First-principles data

[AM05] Ag1 Sn1 (P2_1/m, No. 11): density of electronic states g(E) within roughly 0.2 eV on either side of the Fermi level = 0.361 states/eV per atom, mean carrier speed at the Fermi energy = 9.562 10⁵ m/s
[GGA-PBEsol] orthorhombic copper germanium selenide (Imm2, No. 44), biaxially strained by -0.5% in the (010) plane: density of electronic states g(E) within roughly 0.2 eV on either side of the Fermi level = 0.144 states/eV per atom, E_strain = 0.419 meV/atom, avg. in-plane stress (+ = tension) = -0.648 GPa
[HSE] C2 Hf1 Ta1 (R3m, No. 160): density of electronic states g(E) within roughly 0.2 eV on either side of the Fermi level = 0.348 states/eV per atom, mean carrier speed at the Fermi energy = 5.003 10⁵ m/s
[GGA-PBEsol] Si1 Y1 Zn1 (I4_1md, No. 109): density of electronic states g(E) within roughly 0.2 eV on either side of the Fermi level = 0.432 states/eV per atom, polycrystalline shear modulus in the Voigt-Reuss-Hill approximation = 67.96 GPa, VRH Young's modulus = 164.9 GPa, elastic modulus C11 = 170.9 GPa, elastic modulus C12 = 52.29 GPa, elastic modulus C13 = 51.01 GPa
[HSE] Ag3 In1 Sb2 (I4/mmm, No. 139) (remark: doubtful): density of electronic states g(E) within roughly 0.2 eV on either side of the Fermi level = 0.319 states/eV per atom
[r2SCAN+rVV10] Rh1 Ta1 (P4/mmm, No. 123): density of electronic states g(E) within roughly 0.2 eV on either side of the Fermi level = 0.707 states/eV per atom, mean carrier speed at the Fermi energy = 6.550 10⁵ m/s
[GGA-PBEsol] Ag1 C2 In1 Zr4 (P-6m2, No. 187): density of electronic states g(E) within roughly 0.2 eV on either side of the Fermi level = 0.615 states/eV per atom, polycrystalline shear modulus in the Voigt-Reuss-Hill approximation = 59.59 GPa, VRH Young's modulus = 154.3 GPa, elastic modulus C11 = 238.9 GPa, elastic modulus C12 = 86.88 GPa, elastic modulus C13 = 69.61 GPa
[DFT-LDA] Au1 Ca3 Ru2 (P4/mmm, No. 123): density of electronic states g(E) within roughly 0.2 eV on either side of the Fermi level = 0.985 states/eV per atom, spin polarization around the Fermi energy = -16.87 %, largest atomic spin magnetic moment = 0.841 μB
[r²SCAN] NbWV2Si4 (Pmm2), on the lattice of NbWTi2Si4: density of electronic states g(E) within roughly 0.2 eV on either side of the Fermi level = 0.681 states/eV per atom
[optB88-vdW] Hf1 Mo1 Nb2 (P4/mmm, No. 123), strained +3% in shear between [001] and [100]: density of electronic states g(E) within roughly 0.2 eV on either side of the Fermi level = 1.219 states/eV per atom, mean carrier speed at the Fermi energy = 4.251 10⁵ m/s, E_strain = 2.175 meV/atom, shearing stress (τ) = 1.185 GPa
[DFT-LDA] Ca5 Ga1 (P4/mmm, No. 123): density of electronic states g(E) within roughly 0.2 eV on either side of the Fermi level = 1.057 states/eV per atom
[r2SCAN+D3(BJ)] NbPt (Pmma): density of electronic states g(E) within roughly 0.2 eV on either side of the Fermi level = 0.805 states/eV per atom, mean carrier speed at the Fermi energy = 4.316 10⁵ m/s